r²SCAN run on Mn2Co3Ga (space group Cmmm) finished: lowest q = 0 optical phonon frequency ν_opt (minus sign if imaginary) = 124.7 cm⁻¹